Simulation summary

[r2SCAN+rVV10] Hf2TeBr6 (P-1): density = 5.57 g cm⁻³, formation energy ΔEcp relative to the most competing phases = 31 meV atom⁻¹, E_coh per atom = 4.19 eV atom⁻¹
[r2SCAN meta-GGA] KNaO (P-1): density = 2.38 g cm⁻³, E_coh per atom = 2.81 eV atom⁻¹
[GGA-PBEsol] RbAlMo2O8 (C2/m): density = 3.38 g cm⁻³
[r2SCAN+rVV10] ZrOS (P3m1): density = 4.56 g cm⁻³, formation energy ΔEcp relative to the most competing phases = 229 meV atom⁻¹, E_coh per atom = 6.58 eV atom⁻¹ [observed: ZrOS (cubic, P213): density 4.87 g/cm³]
[GGA-PBE] Li7CuGe2 (R-3m): density = 2.91 g cm⁻³, formation energy ΔEcp relative to the most competing phases = 12 meV atom⁻¹, E_coh per atom = 2.52 eV atom⁻¹, DOS at the Fermi level = 0.36 per eV per atom
[r2SCAN meta-GGA] Mn2PtAg5B2 (Pmmn): density = 10.49 g cm⁻³, formation energy ΔEcp relative to the most competing phases = 54 meV atom⁻¹, E_coh per atom = 4.09 eV atom⁻¹, DOS at the Fermi level = 0.35 per eV per atom
[r2SCAN+rVV10] BaCdBi2 (I4/mmm): density = 8.29 g cm⁻³, formation energy ΔEcp relative to the most competing phases = -16 meV atom⁻¹, E_coh per atom = 2.83 eV atom⁻¹, DOS at the Fermi level = 0.16 per eV per atom [observed: density 8.27 g/cm³ (SrZnBi2 type, single crystal, X-ray density, X-ray diffraction)]
[r2SCAN meta-GGA] Sr3V2H2O5 (I4/mmm): density = 4.64 g cm⁻³, formation energy ΔEcp relative to the most competing phases = 75 meV atom⁻¹, E_coh per atom = 5.14 eV atom⁻¹, DOS at the Fermi level = 0.17 per eV per atom
[r2SCAN meta-GGA] Zr5PbBi2 (Ama2): density = 9.46 g cm⁻³, formation energy ΔEcp relative to the most competing phases = 16 meV atom⁻¹, E_coh per atom = 4.88 eV atom⁻¹, DOS at the Fermi level = 0.64 per eV per atom
[r2SCAN meta-GGA] (SF3)(SOF2)(SO3F) (P1): density = 2.27 g cm⁻³, formation energy ΔEcp relative to the most competing phases = 84 meV atom⁻¹, E_coh per atom = 3.50 eV atom⁻¹
[r2SCAN+U] Tl2AgMoF6 (Fm-3m): density = 6.94 g cm⁻³, formation energy ΔEcp relative to the most competing phases = 62 meV atom⁻¹
[r2SCAN+rVV10] LiGaS2 (P3121): density = 3.03 g cm⁻³, E_coh per atom = 3.80 eV atom⁻¹ [observed: LiGaS2 (Pna21): density 2.94 g/cm³ (calculated X-ray density)]
[r2SCAN+rVV10] Hf2CCl2 (P-3m1): density = 8.25 g cm⁻³, formation energy ΔEcp relative to the most competing phases = -81 meV atom⁻¹, E_coh per atom = 6.47 eV atom⁻¹, DOS at the Fermi level = 0.22 per eV per atom
[r2SCAN+rVV10] Ni2Ta5Se12 (C2/m): density = 7.73 g cm⁻³, formation energy ΔEcp relative to the most competing phases = 15 meV atom⁻¹, E_coh per atom = 5.25 eV atom⁻¹, DOS at the Fermi level = 0.26 per eV per atom
[r2SCAN meta-GGA] La5Re2O11 (P1): density = 7.13 g cm⁻³, formation energy ΔEcp relative to the most competing phases = 63 meV atom⁻¹, E_coh per atom = 6.76 eV atom⁻¹
[r2SCAN meta-GGA] V(OH)F (Cc): density = 3.61 g cm⁻³, formation energy ΔEcp relative to the most competing phases = 179 meV atom⁻¹, E_coh per atom = 4.73 eV atom⁻¹
[r2SCAN meta-GGA] wolframite-type NiMoO4: density = 5.77 g cm⁻³, E_coh per atom = 5.44 eV atom⁻¹
[r2SCAN meta-GGA] Mg2MnH7 (Pmn21): density = 2.52 g cm⁻³, formation energy ΔEcp relative to the most competing phases = -8 meV atom⁻¹, E_coh per atom = 2.52 eV atom⁻¹
[r2SCAN+U] Cs2Co5O10 (C2/m): density = 4.31 g cm⁻³, formation energy ΔEcp relative to the most competing phases = 104 meV atom⁻¹
[vdW-DF-cx] TaSe2 (P63/mmc): density = 8.84 g cm⁻³, DOS at the Fermi level = 0.84 per eV per atom [observed: density 8.66 g/cm³ (2H)]
[r2SCAN meta-GGA] KCrTe2 (R-3m): density = 4.85 g cm⁻³, E_coh per atom = 3.03 eV atom⁻¹
[r2SCAN meta-GGA] Ca3C4N2 (P1): density = 2.53 g cm⁻³, E_coh per atom = 5.65 eV atom⁻¹
[r2SCAN meta-GGA] Sr4Ni2Ti2O11 (P4/mmm): density = 5.45 g cm⁻³, formation energy ΔEcp relative to the most competing phases = 36 meV atom⁻¹, E_coh per atom = 5.75 eV atom⁻¹, DOS at the Fermi level = 0.28 per eV per atom
[PBE+U] La4CuMn3O12 (P-1): density = 6.57 g cm⁻³, DOS at the Fermi level = 0.13 per eV per atom